Computed values

DFT-PBEsol gives InAlB2P4 (space group Pmm2) (remark: doubtful) a hole mass (harmonic mean over directions) of 0.390 m_e.
AM05 predicts that Zn3BeN2O (space group P4/mmm, no. 123) (remark: doubtful: it includes the strain energy of another functional's geometry) has a formation energy of -0.32 eV/atom.